{"compound": "Sc5Mg4Al intermetallic", "space_group": "P4/mmm, tetragonal", "method": "r2SCAN", "n(Sc 3d) per atom summed over filled states": 2.1, "occupied Sc 3d band centre relative to EF [eV]": -1.02, "n(Al 3p) per atom summed over filled states": 2.7, "occupied Al 3p band centre relative to EF [eV]": -2.25}
{"compound": "Sr3Mn2Cu2P4 (strontium manganese copper phosphide)", "space_group": "P-3m1, trigonal", "method": "r2SCAN", "formation energy from the elements [eV atom⁻¹]": -0.97}
{"compound": "vacancy-ordered double perovskite K2TiCl6", "space_group": "Fm-3m", "method": "r2SCAN+rVV10", "average electron effective mass [m₀]": 3.00}
{"compound": "LiZn2V3O8", "space_group": "C2/c", "method": "r2SCAN+U", "electron DOS mass mde [m₀]": 4.2, "Nc at 300 K [cm⁻³]": 2.1e+20, "splitting between the lowest CB and the next like-spin CB [eV]": 0.06, "hole mass [m₀]": 5.3, "hole DOS effective mass [m₀]": 6.4, "effective valence band density of states (300 K) [cm⁻³]": 4.1e+20}
{"compound": "RbAmI6 (rubidium americium iodide)", "space_group": "P-1, triclinic", "method": "r2SCAN+rVV10", "magnitude of the Am spin magnetic moment with spin-orbit coupling [μ_B]": 5.89, "total ms (with SOC) [μB per formula unit]": 5.90}
{"compound": "Sr2LaAu intermetallic", "space_group": "Amm2, orthorhombic", "method": "r2SCAN", "average Bader volume per Sr atom [Å^3]": 41.4, "average Bader volume per La atom [Å^3]": 42.0, "average Bader volume per Au atom [Å^3]": 44.6}
{"compound": "ZrTi2Ir2In3", "space_group": "Amm2", "method": "r2SCAN", "formation energy from the elements [eV atom⁻¹]": -0.63}
{"compound": "ordered Rb0.5K0.5AlSi", "space_group": "P4mm, tetragonal", "method": "r2SCAN", "incompressibility [GPa]": 22}
{"compound": "gamma-AlNaO2", "method": "HSE06", "computed smallest direct band-gap energy Eg,dir [eV]": 5.46, "computed SOC-corrected band gap [eV]": 5.46}
{"compound": "Ba2AgInTe5 (barium silver indium telluride)", "space_group": "Cmc2_1, orthorhombic", "method": "r2SCAN+rVV10", "hydrostatic pressure coefficient of the energy gap [meV/GPa]": 21.8, "computed change in band gap per unit volumetric strain [eV]": -0.66, "computed derivative of the smallest direct gap with respect to ln V [eV]": -0.71, "bulk modulus [GPa]": 30.4}
{"compound": "BaZnF4 (barium zinc fluoride)", "space_group": "I4_1/a, tetragonal", "method": "HSE06", "computed smallest direct band-gap energy Eg,dir [eV]": 7.54, "computed SOC-corrected band gap [eV]": 7.54}
{"compound": "EuBiSb", "space_group": "Cmcm", "method": "r2SCAN+rVV10", "DOS(EF) [per eV per atom]": 0.43}
{"compound": "CaRuIr2Ga4 intermetallic", "space_group": "R-3m, rhombohedral", "method": "r2SCAN", "Ir–Ga nearest-neighbor distance [angstrom]": 2.51, "Ru–Ga nearest-neighbor distance [angstrom]": 2.54, "Ca–Ga nearest-neighbor distance [angstrom]": 3.06}
{"compound": "ScCoPtAl", "space_group": "F-43m", "method": "r2SCAN", "magnetic moment per atom [μB/atom]": 0.00}
{"compound": "La2MgNi4Sb3 (lanthanum magnesium nickel antimonide)", "space_group": "P-4m2, tetragonal", "method": "r2SCAN", "volume [A^3/atom]": 19.8}
{"compound": "Y3Na4AsS8", "space_group": "R-3m, rhombohedral", "method": "r2SCAN", "As–S nearest-neighbor distance [angstrom]": 2.64, "Y–S nearest-neighbor distance [angstrom]": 2.73, "Na–S nearest-neighbor distance [angstrom]": 2.88}